Computed values

At the r2SCAN meta-GGA level, the 11 O atoms (those within 4 Å of the defect) at an O vacancy (charge 0; the missing O was bonded to 1 In and 2 Ga; nearest metals Ga at 1.5 Å, In at 1.9 Å, Ga at 2.2 Å, Ga at 3.4 Å and Ga at 3.5 Å) in In-Ga-Zn oxide (amorphous, 3:2:1 metal atomic ratio) (remark: not checked against measurements; a learned potential made the glass) shows a mean initial-state O 1s binding-energy shift (relative to the same atoms without the defect) of 0.01 eV. According to r2SCAN meta-GGA, a Zn atom (bonded to 4 O; 2.49 Å from the defect) at an O vacancy with one H 4.2 Å away (charge -1; as H on metal; the missing O was bonded to 2 In and 2 Zn; the metals nearest to the vacant site are In at 1.6 Å, Zn at 2.0 Å, Zn at 2.5 Å, In at 3.1 Å and Zn at 3.3 Å) in amorphous In-Zn mixed oxide with a molar In-to-Zn ratio of 1:2 (remark: such values missed their lab check; a learned potential made the glass; it may ionize in a larger cell; metals trap two of the electrons, and in HSE06 such forms are almost never as stable as charge +1) has a quadrupole coupling C_Q of ⁶⁷Zn of 20.5 MHz and a field-gradient asymmetry η of 0.88. According to B2GP-PLYP-D3(BJ)//ωB97X-D3(BJ), the gas-phase dissociative ionization e⁻ + Pd(NH2)(acac) → Pd(acac) + NH2⁺ + 2 e⁻ (acac: acetylacetonato) (remark: not checked against measurements) has a thermochemical threshold energy at 0 K of 13.28 eV. According to PBEsol on HSE06 geometries, Y substituting for Hf adjacent to N substituting for O in zircon-type HfSiO4 (charge 0, spin 1, about Cs symmetry, nucleus: O with 1 Si at 1.62 Å, 1 Hf at 2.18 Å and 1 Y at 2.25 Å, 2.67 Å from the atom with the most spin) has an isotropic ¹⁷O hyperfine coupling a of -3.83 MHz, an axial ¹⁷O hyperfine coupling b (A∥ = a + 2b) of -1.82 MHz, a quadrupole coupling eQVzz/h of ¹⁷O of -2.81 MHz and a net spin on the atom (in its Voronoi cell) of 0.025 electrons.